First-principles data

Calculations on TlPd5As (P4/mmm) (on the lattice of CdPd5As) with HSE06 yield a lowest optical phonon at the zone centre (negative if imaginary) of 81.84 cm⁻¹. Calculations on indium sulfide (C2/m) with r2SCAN yield a lowest optical phonon at the zone centre (negative if imaginary) of 43.40 cm⁻¹, a mean electronic relative permittivity of 7.096 and a long-wavelength refractive index (mean over directions) of 2.664. Experiment gives In2S3 (β, I41/amd) an electronic permittivity of 6.5 (300 K, n-type). Experiment gives In2S3 (γ, P-3m1) a refractive index of 2.84 (300 K, Sb-doped). With r2SCAN, we obtain for KNaRbIrH$_6$ (F$\bar{4}$3m) a lowest optical phonon at the zone centre (negative if imaginary) of -299.0 cm⁻¹, a mean electronic relative permittivity of 3.241, a long-wavelength refractive index (mean over directions) of 1.800 and a birefringence (extraordinary less ordinary index) of 0.000. With PET-OMat-S (machine-learned potential), we obtain for Mn$_4$Zn$_3$GaGe$_4$ (Amm2) a lowest optical phonon at the zone centre (negative if imaginary) of 87.17 cm⁻¹. Calculations on CsMgAs (P4/nmm) with BEEF-vdW yield a lowest optical phonon at the zone centre (negative if imaginary) of 53.73 cm⁻¹. Calculations on BaMg$_2$Zn (R3m) with PBEsol yield a lowest optical phonon at the zone centre (negative if imaginary) of 67.94 cm⁻¹, a resistivity from phonons at 300 K (in the basal plane) of 48.71 μΩ cm, a resistivity from phonons at 300 K (along c) of 155.4 μΩ cm, an electron-phonon coupling constant λ of 0.726 and an electrons' mean free path at 300 K of 3.441 nm. With PET-MAD-S 1.6 (machine-learned potential), we obtain for Hg$_3$Mg$_5$S$_5$Se$_3$ (P3m1) a lowest optical phonon at the zone centre (negative if imaginary) of 16.45 cm⁻¹. Calculations on ZnGaAsS (R3m) with PBEsol yield a lowest optical phonon at the zone centre (negative if imaginary) of 63.55 cm⁻¹, a mean lattice thermal conductivity at 300 K of 20.44 W/(m K), a lattice thermal conductivity across the c axis at 300 K of 21.07 W/(m K) and a mean lattice thermal conductivity at 300 K with a single isotope of each element of 21.00 W/(m K). With r2SCAN, we obtain for Hf$_6$Ag$_5$Au (Cmm2) a lowest optical phonon at the zone centre (negative if imaginary) of 51.17 cm⁻¹. With HSE06, we obtain for MgYIr$_2$Ga$_2$ (P$\bar{3}$m1) a lowest optical phonon at the zone centre (negative if imaginary) of 80.01 cm⁻¹. Calculations on Mg$_2$GeSiN$_4$ (I$\bar{4}$) with PBEsol yield a lowest optical phonon at the zone centre (negative if imaginary) of 264.3 cm⁻¹, a mean electronic relative permittivity of 4.816, a long-wavelength refractive index (mean over directions) of 2.195 and a birefringence (extraordinary less ordinary index) of 0.082. Calculations on BeCd$_3$SeTe$_3$ (R3m) with SevenNet-0 (machine-learned potential) yield a lowest optical phonon at the zone centre (negative if imaginary) of 22.46 cm⁻¹.